Simulation summary

Task: estimate the r2SCAN+rVV10 result for Rb2Np2TiS6 [#12].
Answer: magnitude of ms(Np) with SOC 3.22 μ_B, magnitude of ms(Ti) with SOC 0.66 μ_B and total spin magnetic moment with spin-orbit coupling 7.73 μB per formula unit

Task: estimate the r2SCAN+rVV10 result for CaLaAgTe3 [#11].
Answer: ΔHf -1.40 eV/atom